Calculated properties

[r2SCAN] Sr₂IrPtZn₆ (Fm3̄m): ε″ (interband, 3 eV) = 13, ε″ (interband, 5 eV) = 7.7
[r2SCAN] ZrTa₈Nb₂ (C2/m): ε″ (interband, 0.5 eV) = 99, ε″ (interband, 0.75 eV) = 28, ε″ (interband, 1 eV) = 16, ε″ (interband, 1.25 eV) = 13, ε″ (interband, 1.5 eV) = 11, ε″ (interband, 2 eV) = 7.9
[r2SCAN] Sc₃Zr₃RhTe₂ (P6̄2m): ε″ (interband, 3 eV) = 12, ε″ (interband, 5 eV) = 8.1
[r2SCAN] KAu₄Sn₂ (I4̄c2): ε″ (interband, 3 eV) = 11, ε″ (interband, 5 eV) = 4.0
[r2SCAN] MgGa₂Al₆ (C2/m): ε″ (interband, 0.5 eV) = 260, ε″ (interband, 0.75 eV) = 117, ε″ (interband, 1 eV) = 62, ε″ (interband, 1.25 eV) = 42, ε″ (interband, 1.5 eV) = 38, ε″ (interband, 2 eV) = 27
[r2SCAN] TmNiGa (Pnma): ε″ (interband, 0.5 eV) = 85, ε″ (interband, 0.75 eV) = 59, ε″ (interband, 1 eV) = 33, ε″ (interband, 1.25 eV) = 24, ε″ (interband, 1.5 eV) = 21, ε″ (interband, 2 eV) = 18
[r2SCAN] NiSbAs (Pmn21): ε″ (interband, 3 eV) = 20, ε″ (interband, 5 eV) = 7.2
[r2SCAN] Rh₂FeAl (P4/mmm): ε″ (interband, 3 eV) = 22, ε″ (interband, 5 eV) = 6.0
[r2SCAN] ScMg₃Pt₃ (Cmmm): ε″ (interband, 3 eV) = 10, ε″ (interband, 5 eV) = 5.8
[r2SCAN] Hf₄SnSi (P4/mcc): ε″ (interband, 3 eV) = 13, ε″ (interband, 5 eV) = 8.5
[r2SCAN] Ca₄AuZn₃ (Pmm2): ε″ (interband, 0.5 eV) = 67, ε″ (interband, 0.75 eV) = 40, ε″ (interband, 1 eV) = 22, ε″ (interband, 1.25 eV) = 18, ε″ (interband, 1.5 eV) = 14, ε″ (interband, 2 eV) = 6.5
[r2SCAN] ZrTaNb (Imma): ε″ (interband, 3 eV) = 20, ε″ (interband, 5 eV) = 11
[r2SCAN] Sc2NiPd (P4/mmm): ε″ (interband, 3 eV) = 7.8, ε″ (interband, 5 eV) = 12
[r2SCAN] Co2AlGe2 (P-3m1): ε″ (interband, 0.5 eV) = 31, ε″ (interband, 0.75 eV) = 18, ε″ (interband, 1 eV) = 12, ε″ (interband, 1.25 eV) = 20, ε″ (interband, 1.5 eV) = 20, ε″ (interband, 2 eV) = 17
[r2SCAN] Sc₂IrPdAl₄ (Amm2): ε″ (interband, 3 eV) = 12, ε″ (interband, 5 eV) = 9.6
[r2SCAN] HfGe (Pnma): ε″ (interband, 0.5 eV) = 76, ε″ (interband, 0.75 eV) = 56, ε″ (interband, 1 eV) = 36, ε″ (interband, 1.25 eV) = 31, ε″ (interband, 1.5 eV) = 26, ε″ (interband, 2 eV) = 19